DFT results

r2SCAN+rVV10 run on film of cubic gallium phosphide (110) on orthorhombic InGaN2(100) [wurtzite (11-20)] finished: work of separation = 1.30 J m⁻², shortest interatomic distance across the interface = 1.73 angstrom, interface dipole = 0.52 eV
r2SCAN+rVV10 run on P63/mmc InGaO3(11-20) on I-42d CdSiAs2(101) finished: work of separation = 0.75 J m⁻², shortest interatomic distance across the interface = 1.86 angstrom, interface dipole = -0.55 eV
r2SCAN+rVV10 run on Zr-terminated zirconium diboride (0001) covered by rhenium(0001) finished: work of separation = 4.91 J m⁻², work of adhesion W_ad (at most 2γ_metal) = 4.91 J m⁻², contact angle = 58 °, film–substrate separation = 2.50 angstrom
r2SCAN+rVV10 run on film of cubic TbZn(110) on monoclinic lanthanum oxyorthosilicate (100) (remark: this method failed a lab check: work of separation) finished: work of separation = 1.29 J m⁻²
r2SCAN+rVV10 run on Pnma MoO3(100) on Fm-3m Cs2TeBr6(100) finished: work of separation = 0.20 J m⁻², shortest interatomic distance across the interface = 3.33 angstrom, interface dipole = 1.59 eV
r2SCAN+rVV10 run on P-3m1 BaMg2As2(0001) on Pna21 CdP2(100) finished: work of separation = 0.83 J m⁻², shortest interatomic distance across the interface = 2.50 angstrom, interface dipole = -0.77 eV
r2SCAN+rVV10 run on lithium oxide (111) covered by gold(111) (remark: this method failed a lab check: a work of adhesion's change between two substrates) finished: work of separation = 0.68 J m⁻², work of adhesion W_ad (at most 2γ_metal) = 0.68 J m⁻², contact angle = 116 °
r2SCAN+rVV10 run on film of rhombohedral aluminum fluoride (10-14) on tetragonal scandium vanadate (101) finished: work of separation = 1.00 J m⁻², shortest interatomic distance across the interface = 1.81 angstrom, interface dipole = 2.94 eV
r2SCAN+rVV10 run on P-6m2 MoP(10-11) on I4/m Nb21S8(100) finished: work of separation = 3.84 J m⁻², shortest interatomic distance across the interface = 2.43 angstrom, work function difference (MoP minus Nb21S8) = 0.30 eV
r2SCAN+rVV10 run on Pm-3n V3Ge(111) on P63/mmc Hf3Al3C5(0001) finished: work of separation = 3.91 J m⁻², shortest interatomic distance across the interface = 2.31 angstrom, work function difference (V3Ge minus Hf3Al3C5) = 0.64 eV
r2SCAN+rVV10 run on scandium disilicate (110) covered by titanium nitride (001) (remark: this method failed a lab check: a work of adhesion's change between two substrates) finished: work of separation = 1.02 J m⁻², work of adhesion W_ad (at most 2γ_metal) = 1.02 J m⁻², contact angle = 115 °
r2SCAN+rVV10 run on film of hexagonal molybdenum monocarbide (11-20) on orthorhombic AlGaN2(100) [wurtzite (11-20)] (remark: this method failed a lab check: work of separation) finished: work of separation = 2.66 J m⁻²
r2SCAN+rVV10 run on P42/nmc Zn3P2(001) on P-4m2 Ga2AsP(001) [zincblende (100)] finished: work of separation = 0.92 J m⁻², shortest interatomic distance across the interface = 2.36 angstrom, interface dipole = 0.01 eV
r2SCAN+rVV10 run on magnesium diboride (10−11) covered by magnesium(0001) finished: work of separation = 1.84 J m⁻², work of adhesion W_ad (at most 2γ_metal) = 1.33 J m⁻², contact angle = 0 °, film–substrate separation = 1.93 angstrom
r2SCAN+rVV10 run on film of cubic chromium(100) on cubic indium antimonide (100) (remark: this method failed a lab check: work of separation) finished: work of separation = 1.98 J m⁻²
r2SCAN+rVV10 run on film of cubic boron arsenide (110) on cubic lutetium titanate (110) finished: work of separation = 1.09 J m⁻², shortest interatomic distance across the interface = 1.46 angstrom, interface dipole = 1.91 eV
r2SCAN+rVV10 run on P21/c MoO2(10-1) on C2/c Nb2O5(100) (remark: this method failed a lab check: work of separation) finished: work of separation = 2.64 J m⁻²
r2SCAN+rVV10 run on β-gallia-type gallium oxide (100) covered by titanium aluminide (101) (remark: this method failed its lab check) finished: work of separation = 1.28 J m⁻², work of adhesion W_ad (at most 2γ_metal) = 1.28 J m⁻², contact angle = 112 °
r2SCAN+rVV10 run on Pnma GdAlO3(100) on F-43m NbFeSb(110) finished: work of separation = 1.40 J m⁻², shortest interatomic distance across the interface = 1.98 angstrom, interface dipole = -0.44 eV
r2SCAN+rVV10 run on film of cubic zinc sulfide (110) on tetragonal copper aluminum disulfide (110) finished: work of separation = 1.42 J m⁻², shortest interatomic distance across the interface = 2.26 angstrom, interface dipole = -0.29 eV
r2SCAN+rVV10 run on P4/mmm Sr2Nb5O9(001) on P-3m1 Pr2O2S(0001) (remark: this method failed a lab check: work of separation) finished: work of separation = 1.09 J m⁻²
r2SCAN+rVV10 run on Fm-3m PbSe(100) on Pnnm CaCl2(010) finished: work of separation = 0.21 J m⁻², shortest interatomic distance across the interface = 3.25 angstrom, interface dipole = -0.61 eV
r2SCAN+rVV10 run on P63/mmc MoS2(0001) on P-6m2 GaSe(0001) finished: work of separation = 0.25 J m⁻², shortest interatomic distance across the interface = 3.54 angstrom, interface dipole = 0.10 eV
r2SCAN+rVV10 run on film of monoclinic hafnium trisulfide (001) on rhombohedral sodium yttrium sulfide (0001) finished: work of separation = 0.31 J m⁻², shortest interatomic distance across the interface = 2.88 angstrom, interface dipole = 1.32 eV